Computed values

Ba2Ti6O11N2 (space group Cm) / r2SCAN (remark: signs depend on the cell's orientation) / ionic part of the EO coefficient r13 5.43 pm/V / ionic part of the EO coefficient r33 4.23 pm/V / ionic part of the EO coefficient r62 -2.67 pm/V / ionic part of the EO coefficient r51 2.00 pm/V / ionic part of the EO coefficient r53 -1.53 pm/V / ionic part of the EO coefficient r11 1.23 pm/V
Ga2AuAgTe4 (space group No. 82), n-type conduction / r2SCAN + spin-orbit coupling (remark: The undoped crystal's own electrons and holes change the coefficient by 10 μV/K or more up to 10¹⁸ per cm³ at 600 K and up to 10¹⁸ at 900 K, and the second set's often at heavier doping and lower temperature too. Those values hang on the gap, and on giving electrons and holes the same relaxation time. r2SCAN usually makes a gap too narrow. HSE06 gives these bands a gap of 0.58 eV) / S at carrier concentration 1e+18 cm⁻³ and T = 300 K -103 μV/K / S at carrier concentration 1e+19 cm⁻³ and T = 300 K -41 μV/K
Ga2TeSe2 (space group No. 9), at a temperature of 600 K / r2SCAN+rVV10 / frequency ω at which the normalized cumulative κL reaches 50% 28 cm-1 / frequency ω at which the normalized cumulative κL reaches 90% 77 cm-1
Mg5CaAs4 (space group No. 164) / r2SCAN / Ca-projected ⟨ωph⟩ 162 cm-1 / Mg-projected ⟨ωph⟩ 227 cm-1 / As-projected ⟨ωph⟩ 146 cm-1
BeCu2SiTe4 (space group No. 121), at a temperature of 300 K / r2SCAN+rVV10 / lattice thermal conductivity along the a axis within a single 100 nm grain 6.9 W/mK / lattice thermal conductivity κL of an individual 100 nm crystallite along the b axis 6.9 W/mK / κL ∥ c (within one 100 nm grain) 4.6 W/mK
Ta2O3(SeO4)2 (space group R-3m) / r2SCAN+rVV10 / E_form -1.76 eV/atom
TiK2S3 (space group No. 15) / r2SCAN + spin-orbit coupling / S_undoped(900 K) with DOS scattering 70 μV/K
GaMgAgTe3 (space group No. 8), at a temperature of 300 K / r2SCAN+rVV10 / ω at 50% κph accumulation (100 nm grains) 39 cm-1 / ω at 90% κph accumulation (100 nm grains) 90 cm-1
VCaNaO4 (space group No. 63) / r2SCAN / E_form -2.84 eV/atom
Nb3TaLi4O12 (space group No. 146) / r2SCAN (remark: signs depend on the cell's orientation) / piezoelectric matrix element d11 (strain-charge form) 0.3 pC/N / piezoelectric matrix element d14 (strain-charge form) 0.3 pC/N / piezoelectric matrix element d15 (strain-charge form) 61.4 pC/N / piezoelectric matrix element d22 (strain-charge form) -19.9 pC/N / piezoelectric matrix element d31 (strain-charge form) -0.6 pC/N / piezoelectric matrix element d33 (strain-charge form) 7.4 pC/N
bertrandite (Be4Si2O9H2) / HSE06 / high-frequency dielectric constant 2.53 / optical refractive index 1.59 / birefringence δ 0.025 / electronic zero-frequency reflectivity R(0) 0.052 / αel 12.2 Å³ per formula unit; vs experiment: refractive index 1.605 (bertrandite, at 589 nm, single tabulated index), size of the birefringence 0.027 (bertrandite, single crystal)
TiCaTeO6 (space group No. 163), p-type transport / HSE06 + spin-orbit coupling (remark: The holes are so heavy that they may hop rather than move in bands, which the calculation assumes) / S at carrier concentration 1e+18 cm⁻³ and T = 900 K 879 μV/K / S at carrier concentration 1e+19 cm⁻³ and T = 900 K 681 μV/K / S at carrier concentration 1e+20 cm⁻³ and T = 900 K 482 μV/K / S at carrier concentration 1e+21 cm⁻³ and T = 900 K 283 μV/K